Task: estimate the SCAN+rVV10 result for TaVNi6 in Cmmm.
Answer: cell volume per atom 11 Å³ per atom

Q: What does GGA-PBEsol give for α-Pt2Si?
A: The DOS near E_F (about ±0.2 eV) is 0.344 states/eV per atom and the average electron speed at the Fermi level is 7.782 10⁵ m/s.

Task: estimate the r²SCAN result for Mg2TaCu in I4/mmm.
Answer: phonon-limited basal-plane resistivity at 300 K 35.04 micro-ohm cm, c-axis electron-phonon resistivity at 300 K 38.17 micro-ohm cm, total EPC strength λ 0.417 and 300 K electron mean free path 4.335 nm

Task: estimate the GGA-PBEsol result for SrLaRh2N2 in P-4m2.
Answer: lowest zone-centre optic mode frequency (negative when imaginary) 82.85 cm^-1

Task: estimate the r²SCAN result for Ga4NP3 in R3m.
Answer: lowest zone-centre optic mode frequency (negative when imaginary) 68.36 cm^-1

Q: What does optB88-vdW give for SrAuIn2Ge in I4mm (remark: doubtful: it includes the strain energy of another functional's geometry)?
A: The formation energy is -0.5 eV atom⁻¹.

Task: estimate the r²SCAN+D3(BJ) result for K2SrOsO6 in Fm-3m (remark: doubtful).
Answer: average electronic part of the relative permittivity 3.928 and static refractive index n(0) averaged over directions 1.982

Q: What does mBEEF give for AgBiO2 in R-3m?
A: The formation energy is -0.8 eV atom⁻¹.

Task: estimate the vdW-DF-C09 result for In3GaP3As in Pmm2 (remark: doubtful: it includes the strain energy of another functional's geometry).
Answer: formation energy -0.2 eV atom⁻¹

Task: estimate the r²SCAN result for LiNbOsSn in F-43m.
Answer: lowest zone-centre optic mode frequency (negative when imaginary) 173.9 cm^-1, average electronic part of the relative permittivity 22.59, static refractive index n(0) averaged over directions 4.753 and birefringence Δn (n_e − n_o) 0.000

Task: estimate the HSEsol result for ZrAl2 in P6/mmm.
Answer: lowest zone-centre optic mode frequency (negative when imaginary) 151.0 cm^-1

Q: What does EAM (force field) give for MoPd2 in R-3m?
A: The cell volume per atom is 16 Å³ per atom.

Task: estimate the PET-OMAD-S (machine-learned potential) result for ordered MgS0.25Se0.75 in Pm-3m (under uniaxial strain of -0.8% in the [110] direction).
Answer: cell volume per atom 19 Å³ per atom

Q: What does DFT-LDA give for NbPt6Ga in P4/mmm?
A: The DOS near E_F (about ±0.2 eV) is 0.336 states/eV per atom.

Task: estimate the r²SCAN result for SrLiSF in P4/nmm.
Answer: cell volume per atom 17 Å³ per atom

Task: estimate the r²SCAN result for AgHg2InSe2S2 in Cm.
Answer: lowest zone-centre optic mode frequency (negative when imaginary) 14.55 cm^-1